Simulation summary

La2Nb25C27 (I4/mmm), intermediate pair configuration by HSE06 (remark: doubtful: it includes the strain energy of another functional's geometry) -> pair interaction energy (negative = attractive) 0.763 eV